First-principles data

Within r2SCAN+D4+SOC, the AlGaAsSb (010) surface [Pmm2] (18.8 Å thick layer) (remark: doubtful: it includes the strain energy of another functional's geometry) is found to have a surface energy γ of 0.76 J/m². TiHf₆N₇ [R3̄] was studied in PBEsol (remark: doubtful), where its DOS within ~0.4 eV of EF equals 0.341 states/eV per atom. The (11-20) surface of LaAlWO6 [P312] (10.1 Å film) was studied in r2SCAN+D3(BJ), where its surface energy γ equals 1.32 J/m². SrPd2AsP3 [Imm2] was studied in r2SCAN, where its Debye temperature from elastic constants equals 294.8 K. Within PBEsol, Sc2Cr2CSi2 [C2/m] is found to have a Debye temperature from elastic constants of 593.5 K. Within HSE06, Cs2SrMnBr6 [P-3m1] is found to have a net magnetic moment μ of 0.50 μB per atom. Within PET-MAD-S 1.6 (machine-learned potential), Ga₂Mo₂C [P6₃/mmc] is found to have a second-order elastic constant C44 of 70.56 GPa and a Voigt-Reuss-Hill Poisson ratio ν_VRH of 0.299. Within r2SCAN, a neutral Y vacancy in Y2CuGeBi [P63/mmc] (30-atom cell) is found to have a DOS within ~0.4 eV of EF of 0.354 states/eV per atom.